Calculated properties

formula	space group	system	functional	remark	computed energy band gap [eV]
MgZnO2	-	(001)-oriented film, ~12 Å thick ({110} of the parent cubic lattice), outermost Zn replaced by Cd	DFT-LDA	-	0.64
MnCr2TeO8	Cmmm	-	HSE06 hybrid DFT	not the ground state; doubtful	1.09
Rb2WF4Cl2(010)	C2/m	film thickness 12.3 Å	optPBE-vdW	-	0.00
TiRu6Al5(010)	Cmmm	film thickness 12.7 Å	HISS	-	0.00